Calculated properties

When Sr2Bi2O2Te3 (space group C2/m, No. 12) is calculated with r²SCAN (remark: doubtful), the hole mass (harmonic mean over directions) is 0.278 m_e.
We ran GGA-PBEsol on Cs2As2P (space group Fmmm, No. 69) and found that its hole mass (harmonic mean over directions) is 0.535 m_e and its highest zone-centre vibration of the computed cell is 410.8 cm⁻¹.
We ran LDA on InGaSSe2 (space group R3m, No. 160) and found that its hole mass (harmonic mean over directions) is 0.496 m_e.
When SrPS4 (space group P-1, No. 2) is calculated with r2SCAN+rVV10, the hole mass (harmonic mean over directions) is 0.807 m_e.
When BaSrSnGeN4 (space group I-4, No. 82) is calculated with GGA-PBEsol, the hole mass (harmonic mean over directions) is 1.017 m_e, the shear modulus (Hill average) is 39.59 GPa, the Young's modulus (Hill average) is 104.6 GPa, the elastic constant C11 is 216.5 GPa, the elastic constant C12 is 66.24 GPa and the elastic constant C13 is 76.88 GPa.
When Y2CdZnAs2O2 (space group P-4m2, No. 115) is calculated with r²SCAN, the hole mass (harmonic mean over directions) is 0.386 m_e.
We ran r2SCAN+D3(BJ) on Ba3MgGe2 (space group Ibam, No. 72) (remark: doubtful: the gap is so narrow that the bands may be inverted) and found that its hole mass (harmonic mean over directions) is 0.364 m_e.
When Cd4HgS4Se (space group Cm) is calculated with GGA-PBEsol, the hole mass (harmonic mean over directions) is 0.181 m_e, the shear modulus (Hill average) is 16.83 GPa, the Young's modulus (Hill average) is 46.12 GPa, the Poisson's ratio (Hill average) is 0.370 and the longitudinal speed of sound in a polycrystal is 3.820 km/s.
When MgPb2S3 (space group P-3m1) is calculated with GGA-PBEsol, the hole mass (harmonic mean over directions) is 0.225 m_e, the shear modulus (Hill average) is 32.63 GPa, the Young's modulus (Hill average) is 83.85 GPa, the elastic constant C11 is 99.66 GPa and the elastic constant C12 is 42.07 GPa.
We ran rVV10 on an atomically thin sheet of TeAsCl (space group P63mc, No. 186) (1 ML) and found that its hole mass (harmonic mean over directions) is 1.005 m_e.
We ran r²SCAN on In3AlPAs3 (space group Pmm2, No. 25) and found that its hole mass (harmonic mean over directions) is 0.134 m_e.
We ran BEEF-vdW on Rb2MgCdF6 (space group Fm-3m, No. 225) (remark: doubtful) and found that its hole mass (harmonic mean over directions) is 2.764 m_e.
When MgZnHfO4 (space group Cm, No. 8) is calculated with MS-B86bl, the hole mass (harmonic mean over directions) is 1.140 m_e and the energy of mixing from Zn2HfO4 and Mg2HfO4 in the C2/m structure is 1.795 meV/atom.
We ran r²SCAN on Mg2Hg2Se3S (space group Pm) (remark: doubtful) and found that its hole mass (harmonic mean over directions) is 0.617 m_e.
When AsP5 (space group Cm, No. 8) is calculated with r2SCAN+rVV10, the hole mass (harmonic mean over directions) is 0.423 m_e.
When Ba2CdSb2 (space group Cmc21, No. 36) is calculated with LDA, the hole mass (harmonic mean over directions) is 0.178 m_e.
When LaScVAsO8 (space group I-4m2, No. 119) is calculated with GGA-PBEsol (remark: doubtful), the hole mass (harmonic mean over directions) is 1.737 m_e.
We ran optPBE-vdW on K2CaSn2S4 (space group C2/m, No. 12) and found that its hole mass (harmonic mean over directions) is 0.815 m_e.
We ran r²SCAN on BaPbMgF6 (space group Cmcm, No. 63) and found that its hole mass (harmonic mean over directions) is 2.006 m_e.
When AgGaSeS (space group Pc) is calculated with r²SCAN, the hole mass (harmonic mean over directions) is 0.409 m_e and the energy of mixing from AgGaS2 and AgGaSe2 in the Pna21 structure is 3.811 meV/atom.
When InScAl2O6 (space group Cm, No. 8) is calculated with r²SCAN, the hole mass (harmonic mean over directions) is 2.676 m_e.
We ran r2SCAN-L on CsMgZn3P3 (space group Pmm2, No. 25) and found that its hole mass (harmonic mean over directions) is 0.476 m_e.
When an atomically thin sheet of Sc2S2BrI (space group Pmm2, No. 25) (1 ML) is calculated with r2SCAN+D3(BJ), the hole mass (harmonic mean over directions) is 0.371 m_e.
When Mg3La3Cu3As5P (space group P31m, No. 157) is calculated with AM05, the hole mass (harmonic mean over directions) is 0.331 m_e.
We ran GGA-PBEsol on TlCdSbBr6 (space group P312, No. 149) and found that its hole mass (harmonic mean over directions) is 1.872 m_e, its shear modulus (Hill average) is 5.34 GPa, its Young's modulus (Hill average) is 14.41 GPa, its elastic constant C11 is 29.83 GPa and its elastic constant C12 is 17.71 GPa.
When RbScO2 (space group I-42d, No. 122) is calculated with SCAN+rVV10, the hole mass (harmonic mean over directions) is 1.997 m_e.
When W4S6TeSe (space group Pm, No. 6) is calculated with r2SCAN+D3(BJ), the hole mass (harmonic mean over directions) is 0.768 m_e, the shear modulus (Hill average) is 40.73 GPa, the Young's modulus (Hill average) is 98.74 GPa, the energy of mixing from W2S3Se and W2S3Te in the P2/m structure is 2.680 meV/atom and the Poisson's ratio (Hill average) is 0.212.
When a sheet of La2GeI2 (space group R-3m) (2 layers) is calculated with rVV10 (remark: doubtful), the hole mass (harmonic mean over directions) is 0.316 m_e.
When Pb6Sn2Te5S3 (space group Cm, No. 8) is calculated with r²SCAN, the hole mass (harmonic mean over directions) is 0.209 m_e.
When CsK2At3 (space group P-3m1, No. 164) is calculated with r2SCAN+D3(BJ)-ATM+SOC, the hole mass (harmonic mean over directions) is 0.735 m_e.
We ran rev-vdW-DF2 on Cs5CuBi2 (space group R-3m, No. 166) and found that its hole mass (harmonic mean over directions) is 0.869 m_e.
When Ba2CN2Br2 (space group C2/m, No. 12) is calculated with HSEsol (remark: doubtful), the hole mass (harmonic mean over directions) is 2.124 m_e.